First-principles data

InN(11-20) (P63mc) on a Ge3N4(10-10) (P31c) substrate
functional: r2SCAN+rVV10
work of separation W_sep: 1.96 J m-2
shortest interatomic distance across the interface: 1.82 Å
interface dipole barrier: -0.944 eV

ZrO2(100) (Pca21) on an Ag2BaSnS4(001) (I222) substrate
functional: r2SCAN+rVV10
work of separation W_sep: 0.647 J m-2
shortest interatomic distance across the interface: 2.37 Å
interface dipole barrier: 0.0836 eV

HfN(100) (Fm-3m) on a NbN(100) (Fm-3m) substrate
functional: r2SCAN+rVV10
work of separation W_sep: 3.65 J m-2
shortest interatomic distance across the interface: 2.13 Å
contact potential difference Φ(HfN) − Φ(NbN): -1.08 eV

Cmcm BaZnOS(010) on P63mc ZnS(10-10) [4H polytype]
functional: r2SCAN+rVV10
work of separation W_sep: 0.621 J m-2
shortest interatomic distance across the interface: 2.37 Å
interface dipole barrier: -0.950 eV

Re(0001)/HfC(001)
functional: r2SCAN+rVV10
work of separation W_sep: 3.67 J m-2
work of adhesion (capped at twice the metal surface energy): 3.67 J m-2
contact angle: 81.6 degrees
interface distance d_int: 2.28 Å

RbLaS2(10-14) (R-3m) on a Si3Ge(112) (P-4m2) [diamond structure (110)] substrate
functional: r2SCAN+rVV10
work of separation W_sep: 0.740 J m-2
shortest interatomic distance across the interface: 2.19 Å
interface dipole barrier: -2.05 eV

Mg(0001) (P63/mmc) on an AuSn(10-10) (P63/mmc) substrate
functional: r2SCAN+rVV10
work of separation W_sep: 1.52 J m-2
shortest interatomic distance across the interface: 2.60 Å
contact potential difference Φ(Mg) − Φ(AuSn): -0.488 eV

R-3c LaAlO3(10-14) on Pnma YScO3(100)
functional: r2SCAN+rVV10
work of separation W_sep: 3.31 J m-2
shortest interatomic distance across the interface: 1.91 Å
interface dipole barrier: 0.158 eV

GeSb2Te4(0001) (R-3m) on a CuPN2(100) (I-42d) substrate
functional: r2SCAN+rVV10
work of separation W_sep: 0.596 J m-2
shortest interatomic distance across the interface: 2.55 Å
interface dipole barrier: -0.563 eV

NbTe2(20-1) (C2/m) on an AgBr(111) (Fm-3m) substrate
functional: r2SCAN+rVV10
remark: this method failed a lab check: work of separation
work of separation W_sep: 0.372 J m-2

La2Zr2O7(110) (Fd-3m) on a KTaO3(110) (Pm-3m) substrate
functional: r2SCAN+rVV10
work of separation W_sep: 1.27 J m-2
shortest interatomic distance across the interface: 2.00 Å
interface dipole barrier: 0.198 eV

Ag2BaGeS4(100) (I-42m) on a BeTe(111)B (F-43m) substrate
functional: r2SCAN+rVV10
work of separation W_sep: 0.614 J m-2
shortest interatomic distance across the interface: 1.98 Å
interface dipole barrier: -0.771 eV

P4/mcc TaTe4(100) on Im-3m W(110), fit 3
functional: r2SCAN+rVV10
work of separation W_sep: 2.00 J m-2
shortest interatomic distance across the interface: 2.60 Å
contact potential difference Φ(TaTe4) − Φ(W): -0.0886 eV

Mo2N(100) (I41/amd) on a WN(10-10) (P-6m2) substrate
functional: r2SCAN+rVV10
work of separation W_sep: 3.33 J m-2
shortest interatomic distance across the interface: 2.04 Å
contact potential difference Φ(Mo2N) − Φ(WN): -1.08 eV

Au2O3(010) (Fdd2) on an OsP2(001) (Pnnm) substrate
functional: r2SCAN+rVV10
work of separation W_sep: 3.47 J m-2
shortest interatomic distance across the interface: 1.57 Å
interface dipole barrier: 0.727 eV

Nb(110) (Im-3m) on a TaC(100) (Fm-3m) substrate
functional: r2SCAN+rVV10
work of separation W_sep: 4.03 J m-2
shortest interatomic distance across the interface: 2.19 Å
contact potential difference Φ(Nb) − Φ(TaC): 1.08 eV

Fm-3m Na2Te(110) on I41/amd HfSiO4(110)
functional: r2SCAN+rVV10
work of separation W_sep: 0.764 J m-2
shortest interatomic distance across the interface: 2.23 Å
interface dipole barrier: -0.996 eV

GaN(11-20) (P63mc) on a CaTiO3(010) (Pnma) substrate
functional: r2SCAN+rVV10
work of separation W_sep: 2.39 J m-2
shortest interatomic distance across the interface: 2.00 Å
interface dipole barrier: 3.49 eV

Hf(10-10) (P63/mmc) on a Cu2CdSiSe4(110) (Pmn21) substrate
functional: r2SCAN+rVV10
remark: this method failed a lab check: work of separation
work of separation W_sep: 2.49 J m-2

Ti5Al2C3(0001) (R-3m) on an ErMg(111) (Pm-3m) substrate
functional: r2SCAN+rVV10
work of separation W_sep: 3.04 J m-2
shortest interatomic distance across the interface: 2.86 Å
contact potential difference Φ(Ti5Al2C3) − Φ(ErMg): 1.52 eV

Rb2TeCl6(111) (Fm-3m) on a Tm2O2S(0001) (P-3m1) substrate
functional: r2SCAN+rVV10
work of separation W_sep: 0.416 J m-2
shortest interatomic distance across the interface: 3.05 Å
interface dipole barrier: -0.737 eV

Pb(001)/HfSiO4(100)
functional: r2SCAN+rVV10
remark: this method failed a lab check: a work of adhesion's change between two substrates
work of separation W_sep: 0.410 J m-2
work of adhesion (capped at twice the metal surface energy): 0.414 J m-2
contact angle: 96.4 degrees

Fm-3m Au(100) on Cmc21 Al4CO4(010), fit 3
functional: r2SCAN+rVV10
remark: this method failed a lab check: work of separation
work of separation W_sep: 1.24 J m-2

Ac(111) (Fm-3m) on an AlN(10-10) (P63mc) substrate
functional: r2SCAN+rVV10
remark: this method failed a lab check: work of separation
work of separation W_sep: 2.02 J m-2

P-3m1 PtSe2(0001) on P4/nmm LaCuOSe(100)
functional: r2SCAN+rVV10
remark: this method failed a lab check: work of separation
work of separation W_sep: 0.457 J m-2

PrOCl(001) (P4/nmm) on a ZnRh2O4(100) (Fd-3m) substrate
functional: r2SCAN+rVV10
work of separation W_sep: 1.66 J m-2
shortest interatomic distance across the interface: 2.35 Å
interface dipole barrier: 0.230 eV

LaPd3(100) (Pm-3m) on a ThP(100) (Fm-3m) substrate, coincidence cell 2
functional: r2SCAN+rVV10
work of separation W_sep: 2.83 J m-2
shortest interatomic distance across the interface: 2.35 Å
contact potential difference Φ(LaPd3) − Φ(ThP): 1.97 eV

P63mc GaN(0001)B on Pnma SrH2(001), fit 2
functional: r2SCAN+rVV10
work of separation W_sep: 1.95 J m-2
shortest interatomic distance across the interface: 1.64 Å
interface dipole barrier: 2.81 eV

Zr(0001) (P63/mmc) on a Pb(111) (Fm-3m) substrate, coincidence cell 3
functional: r2SCAN+rVV10
work of separation W_sep: 2.26 J m-2
shortest interatomic distance across the interface: 2.99 Å
contact potential difference Φ(Zr) − Φ(Pb): 0.570 eV

InAs(110) (F-43m) on a CaCrO4(101) (I41/amd) substrate
functional: r2SCAN+rVV10
work of separation W_sep: 0.335 J m-2
shortest interatomic distance across the interface: 2.32 Å
interface dipole barrier: 1.18 eV

V3Sb(100) (Pm-3n) on a La(100) (Fm-3m) substrate, coincidence cell 2
functional: r2SCAN+rVV10
work of separation W_sep: 2.46 J m-2
shortest interatomic distance across the interface: 2.41 Å
contact potential difference Φ(V3Sb) − Φ(La): 0.724 eV

Fm-3m LiBr(110) on F-43m TmNiSb(110)
functional: r2SCAN+rVV10
work of separation W_sep: 0.583 J m-2
shortest interatomic distance across the interface: 2.54 Å
interface dipole barrier: -0.867 eV